{"formula": "[Hf(CH4N2O)(OH)4(H2O)](aq)", "case": "octahedral, singlet, ligand bound by 1 carbonyl O; ligand, in any protonation state: urea", "xc": "ωB97M-V/SMD//B3LYP-D4 with no outer waters", "Wiberg bond order from Hf to the ligand's carbonyl O": 0.36, "lowest Wiberg bond order from Hf to hydroxide": 0.74, "highest Wiberg bond order from Hf to hydroxide": 0.79, "Wiberg bond order from Hf to water": 0.29}